Simulation summary

HSE06 run on ordered Si₁.₅Ge₀.₅C₃ (Cm, monoclinic), -1.5% biaxial strain in the (100) plane (remark: without LO-TO splitting) finished: highest optical phonon frequency at Γ = 1016 cm-1